Computed values

Crystal, Case, Method, Remark, Penetration energy of the molecule through the preadsorbed layer vs. gas phase [eV]
Mo(N(CH3)2)4 adsorbed on Mo(321) precovered with 3.0 N(CH3)2 per nm², surface cell area 1.67 nm², RPBE//rev-vdW-DF2, "a rough estimate, and no saddle", 5.06
Rh(CH2CHCH2)(CO)2 adsorbed on Si-terminated MnP-type RhSi(011) (axes b < a < c) precovered with 7.6 CH3 per nm², surface cell area 1.58 nm², rev-vdW-DF2, "the search may have missed a lower arrangement of the layer; a rough estimate, and no saddle; the path's top lies elsewhere", 0.53
SiH3CH3 adsorbed on Si-terminated Mo3Si(110) precovered with 7.4 Br per nm², surface cell area 1.35 nm², r2SCAN+rVV10//rev-vdW-DF2, "a rough estimate, and no saddle", 0.74
H2 on Cl-precovered Ir(111) (7.8 Cl/nm²), surface cell area 1.03 nm², rev-vdW-DF2, "the search may have missed a lower arrangement of the layer; a rough estimate, and no saddle", 0.23
CoCp(CO)2 adsorbed on Si-terminated CoSi2(111) precovered with 6.1 I per nm², surface cell area 1.49 nm², rev-vdW-DF2, "the search may have missed a lower arrangement of the layer; a rough estimate, and no saddle; the path's top lies elsewhere", 0.67
TiCl4 adsorbed on Si-terminated C54-TiSi2(111) precovered with 8.8 CH3 per nm², 1.36 nm² cell, rev-vdW-DF2, "may include a further rebuilding of the surface; a rough estimate, and no saddle; the path's top lies elsewhere", 0.75